Computed values

## hexagonal Ca2HfIr3 in P6_3/mmc, #194, neutral missing hafnium atom (VHf), relative to the pure elements, supercell of 36 atoms
vdW-DF-cx results
remark: doubtful: it includes the strain energy of another functional's geometry
ΔEf: 4.2 eV

## monoclinic InGa4As2Sb3 in Cm, #8, neutral arsenic on the gallium site (AsGa) (next to 1 As and 3 Sb), relative to the pure elements, supercell of 30 atoms
PET-OMAD-S (machine-learned potential) results
ΔEf: 1.3 eV

## CoAl2 in P4/mmm, neutral Co interstitial, 24-atom cell, Al-rich
DFT (LDA) results
ΔEf: 0.4 eV

## hexagonal Mg14NiSn in P-6m2, #187, neutral missing magnesium atom (VMg) (next to 10 Mg and 2 Sn), relative to the pure elements, supercell of 32 atoms
rMS-RPBEl results
remark: doubtful: it includes the strain energy of another functional's geometry
ΔEf: 0.8 eV